crystal; symmetry; system; functional; remark; result
HfZrO4; Pc; (010) surface, 10.6 Å film; DFT-PBEsol; -; calculated Eg^dir 3.869 eV
SnBiSbTe₄; -; 2D sheet; DFT-r2SCAN; doubtful; CBM depth below vacuum 4.29 eV
NbTiO₄(100); Cmmm; 6.7 Å film; DFT-PBEsol; -; electronic density of states near the Fermi level (within about 0.2 eV) 0.481 states/eV per atom
Cu₂Al₃(001); Immm; 13.9 Å film; DFT-PBEsol; -; work function φ 4.20 eV